Ag$_2$Ga$_2$Mg$_3$ in Immm, No. 71 was studied in DFT (r2SCAN), where its ρλ product along the least favorable axis equals 17.4 ×10⁻¹⁶ Ω m².
Within r2SCAN+U, CoF$_6$Zn$_2$ in C2/c, No. 15 is found to have a B/G ratio of 2.74, a P-wave velocity V$_P$ of 4.62 km/s, a transverse sound velocity of 2.29 km/s, a Debye-averaged speed of sound of 2.57 km/s, a Debye temp. of 339 K and a minimum lattice thermal conductivity of 1.0 W/m·K.
Within DFT (r2SCAN), beta-Mo$_2$NdO$_8$Rb is found to have an average Bader volume of Rb of 27.1 Å³, an average Bader volume of Nd of 16.0 Å³, an average Bader volume of Mo of 10.2 Å³ and an average Bader volume of O of 16.5 Å³.
Within DFT (r2SCAN), AsClO$_2$Pb in P2$_1$2$_1$2$_1$, No. 19 is found to have an average Bader volume of Pb of 23.0 Å³, an average Bader volume of As of 17.6 Å³, an average Bader volume of O of 14.6 Å³ and an average Bader volume of Cl of 30.5 Å³.
Within DFT (r2SCAN), CoMnW in Imma, No. 74 (remark: metallic, and in good metals electrons carry most of the heat) is found to have a B/G ratio of 1.46, a P-wave velocity V$_P$ of 5.94 km/s, a transverse sound velocity of 3.55 km/s, a Debye-averaged speed of sound of 3.93 km/s, a Debye temp. of 505 K and a minimum lattice thermal conductivity of 1.3 W/m·K.
AlAuCaMg in Amm2, No. 38 was studied in DFT (r2SCAN), where its imaginary dielectric function ε$_2$ (interband only) at 0.5 eV equals 80, its imaginary dielectric function ε$_2$ (interband only) at 0.75 eV equals 46, its imaginary dielectric function ε$_2$ (interband only) at 1 eV equals 36, its imaginary dielectric function ε$_2$ (interband only) at 1.25 eV equals 20, its imaginary dielectric function ε$_2$ (interband only) at 1.5 eV equals 16 and its imaginary dielectric function ε$_2$ (interband only) at 2 eV equals 18.
TaNb6Ru5 in Cmmm was studied in DFT (r2SCAN), where its electronic density of states at the Fermi level N(E$_F$) equals 0.92 per eV per atom.
Ga$_3$Zn$_2$ in C2/m, No. 12 was studied in DFT (r2SCAN), where its average Bader volume of Zn equals 15.1 Å³ and its average Bader volume of Ga equals 17.4 Å³.
Ba$_2$RhZn$_6$ in P-3m1, No. 164 was studied in DFT (r2SCAN), where its nearest-neighbour bond length d(Rh–Zn) equals 2.52 Å and its nearest-neighbour bond length d(Ba–Zn) equals 3.36 Å.
Within r2SCAN shifted to the HSE06 gap, HfLi$_4$O$_6$Ru in C2, No. 5 is found to have a calculated absorption onset energy minus bandgap of 0.20 eV, an energy at which direct absorption first reaches 10 per micrometre of 2.30 eV, an absorption coefficient at 589 nm from direct transitions of 4.0 per μm and an ideal solar cell efficiency η (thickness L = 0.5 μm, direct absorption) of 17.8 %.
Within r2SCAN+rVV10 shifted to the HSE06 gap, Br$_7$Ge$_2$Na$_2$Rb in Imm2, No. 44 is found to have a refractive index along the a axis at 589 nm of 2.91, a b-axis refractive index at 589 nm of 2.36 and a refractive index along the c axis at 589 nm of 2.30.
Within DFT (r2SCAN), B$_6$Nb$_3$W$_2$ in Cmmm, No. 65 is found to have a real part of the relative permittivity at 633 nm of -3.8 and an Im(ε) at 633 nm of 16.